Calculated properties

Experiment gives K2NiF4 (I4/mmm) an ordered moment of 2 μB (K2NiF4 type, for Ni). HSE06 gives Ruddlesden–Popper K2NiF4 a largest atomic moment of 1.75 μB, a magnetisation of 0.00 T and a lead of parallel spins over the best other order of -46 meV per magnetic atom.
r2SCAN predicts that Rb2BaCrSe4 (Fmm2) has a largest atomic moment of 2.05 μB, a magnetisation of 0.00 T and a lead of parallel spins over the best other order of -3 meV per magnetic atom.
r2SCAN predicts that MnSnS2 (P4/nmm) has a largest atomic moment of 3.96 μB, a magnetisation of 0.00 T and a lead of parallel spins over the best other order of -483 meV per magnetic atom.
r2SCAN gives LiFeNi2Sb2 (I-42d) a largest atomic moment of 3.09 μB, a magnetisation of 0.37 T, a size of the spin polarisation at Fermi level of 24 % and a lead of parallel spins over the best other order of 49 meV per magnetic atom.
r2SCAN+U predicts that Li6Ni13Si6O32 (C2/m) (remark: the magnetic order is undecided) has a largest atomic moment of 1.66 μB.
r2SCAN predicts that TlNiMn2O6 (Immm) has a largest atomic moment of 2.98 μB, a magnetisation of 0.68 T, a size of the spin polarisation at Fermi level of 85 % and a lead of parallel spins over the best other order of -19 meV per magnetic atom.
HSE06 predicts that Fe3BO6 (Pnma) has a largest atomic moment of 3.92 μB, a magnetisation of 0.00 T and a lead of parallel spins over the best other order of -193 meV per magnetic atom.
PBE predicts that FeHfTaO6 (P42nm) has a largest atomic moment of 3.82 μB, a magnetisation of 0.00 T and a lead of parallel spins over the best other order of -8 meV per magnetic atom.